Compound, Symmetry, System, Method, Remark, Result
Mo2Rh, #139, -, DFT-LDA, -, density of states within about 0.2 eV of the Fermi level 0.507 states/eV per atom; mean Fermi velocity 6.118 10⁵ m/s
ordered Mg0.5Cd0.5Ag, #225, -, vdW-DF-cx, -, density of states within about 0.2 eV of the Fermi level 0.260 states/eV per atom; mean Fermi velocity 13.89 10⁵ m/s
HfNbC2, #166, +1% equibiaxial strain in (11-20), HSEsol, "doubtful: the average over energy may be far from the value at the Fermi level itself, and can even change the other way", density of states within about 0.2 eV of the Fermi level 0.275 states/eV per atom
Gd2Cu2GeSn, #187, -, PBEsol+SOC, -, "density of states within about 0.2 eV of the Fermi level 0.322 states/eV per atom; largest spin moment on one atom 6.764 μB; largest orbital moment on one atom, in size 0.057 μB"